DFT results

Formula	Space group	Functional	Lowest optical phonon at the zone centre (negative if imaginary) [cm⁻¹]
Hf2Ta3C5	I4/mmm	GGA-PBE	93.31
BiSb3Se3Te3	Cm	PET-OMAD-S+D3(BJ) (machine-learned potential)	34.50
SrZrBi2	R-3m	GGA-PBEsol	85.55
FeRu3	P63/mmc	PET-OMat-S (machine-learned potential)	106.6
CoAgAl2	P4/mmm	GGA-PBE	80.88
W6Mo	C2/m	GGA-PBEsol	100.8
GdRuPdSi2	I-4m2	GGA-PBE	107.9
Ti2AuCu	P4mm	GGA-PBEsol	135.8
NaAuPb	Fmmm	GGA-PBEsol	29.24
In2Ga3As4Sb	Cm	PET-OMat-S (machine-learned potential)	48.19
ReCoSi2	P21	MACE-MPA-0 (machine-learned potential)	116.2
TiVO4	I-4m2	PET-OMat-S (machine-learned potential)	88.59